Calculated properties

a shorted capacitor of wurtzite Al0.67Sc0.33N (0001) on Mo(110) and under Al(111), 8 cation planes thick, ordered alloy with zigzag chains of the rarer cation, bcc Mo and fcc Al strained to fit the film, abrupt single-domain model, polarized away from the top interface
functional: r2SCAN+rVV10
remark: not checked against measurements; an electrode reconstructed
electric field in the film perpendicular to the interfaces (positive in the polarisation direction): 2.6 MV/cm

short-circuited RhAl/KNbO3/RhAl (001) heterostructure with Rh-terminated RhAl and with KNbO3 in the tetragonal P4mm phase, film 16 cation planes thick, bottom/top terminal layers NbO2/KO, CsCl-type RhAl electrodes adopting the film's in-plane lattice parameter, abrupt, single-domain, polarization directed toward the upper interface
functional: r2SCAN+rVV10
remark: not checked against measurements; the electrode is strained by up to 5.6%; sensitive to the k-mesh; carriers spilled into the film in r2SCAN+rVV10, so barriers and fields reflect a pinned band edge, not the interface
electric field in the film perpendicular to the interfaces (positive in the polarisation direction): -0.7 MV/cm

shorted FeCAP made of (001)-oriented Pca21 Hf0.5Zr0.5O2 and (111)-oriented, tantalum-terminated TaN electrodes, monodomain ordered-alloy film 8 cation layers thick, rock-salt TaN strained into registry with it, atomically sharp interfaces, cubic fluorite taken as zero polarization, F added to the top interface at 1/2 per outermost cation, P_down state (away from the top electrode)
functional: TASK on r2SCAN+rVV10 geometries
remark: not checked against measurements; an electrode reconstructed
electric field in the film perpendicular to the interfaces (positive in the polarisation direction): 2.8 MV/cm